First-principles data

LiLuSTe (space group P3m1) was studied in r²SCAN+D3(BJ)+SOC, where its hole eff. mass (directional harmonic avg.) equals 0.330 m_e.